Computed values

When the CaO (11-20) surface (space group P6<sub>3</sub>/mmc, no. 194) (9.9 Å film) is calculated with DFT (LDA), the IP is 4.23 eV.
When phosphorus at the mercury position (P<sub>Hg</sub>) in stannite Cu<sub>2</sub>HgGeS<sub>4</sub> (1 in 4) is calculated with DFT (LDA) (remark: doubtful: it includes the strain energy of another functional's geometry), the substitutional energy is 1.98 eV.
We ran MACE-MPA-0 (machine-learned potential) on the Pt<sub>2</sub>GeSi (010) surface (space group Pmc2<sub>1</sub>, no. 26) (12.0 Å film) and found that its surface formation energy is 1.60 J m-2.
We ran r²SCAN+D3(BJ) on MoReS<sub>2</sub>Te<sub>2</sub> (space group Cm, no. 8) and found that its cell volume per atom is 21.5 Å^3/atom.